r2SCAN gives In (I4/mmm) (body-centred tetragonal structure, in shear on (011) along [100], other stresses relaxed) (remark: in r2SCAN the structure is unstable, or nearly so, even before it's strained) a bond length d of the most stretched In–In pair at a shear strain of 7.4% of 3.570 Å.